| Compound | Case | Functional | Remark | Interatomic distance between bonded Mo and H atoms [angstrom] | Mo-Mo bond length (min) [angstrom] | Longest Mo–Mo bond [angstrom] | Mo–N bond length to the adsorbate [angstrom] |
|---|---|---|---|---|---|---|---|
| pristine Mo(110) | surface Mo atom (bonded to H and 10 Mo, and to N of the adsorbate; 0.1 Å above the adsorbate-free surface's top heavy atom) beside the adsorbed product of the step NH3 → NH2* + H* (NH3 dissociates at a bond to H), adsorbed at an areal density of 0.89/nm² | r²SCAN+rVV10 | the product may have lower forms | 2.03 | 2.70 | 3.19 | 2.17 |